crystal; case; theory; remark; result
non-crystalline HfAl2O5; one Kr atom; r2SCAN+rVV10; "not checked against measurements; a learned potential made the glass; in some cells one of the path's saddles is unconfirmed, so the barrier may be too low, or a lower path may be missing"; "median permeation barrier over 5 cells (highest point on the lowest-barrier path through the glass, relative to the free gas) 6.60 eV; E_perm incl. ZPE (top of easiest path through the glass vs. free gas, median of 5 cells) 6.62 eV"
non-crystalline InGaZnO4; one N2 molecule, at one cell's bottleneck, in a ring of 4 Ga, 1 In, 1 Zn and 6 O atoms, centred 1.24 Å from the nearest atom of the undisturbed glass, closest contact N to O 2.04 Å; rev-vdW-DF2 on r2SCAN+rVV10 geometries; "not checked against measurements; a learned potential made the glass; bonds of the glass change; a lower path may be missing"; "E_a for permeation (highest transition state on the easiest route through the glass vs. the free gas) 4.34 eV; diffusion barrier (highest point on the lowest-barrier path through the glass, relative to the lowest-energy site) 2.56 eV"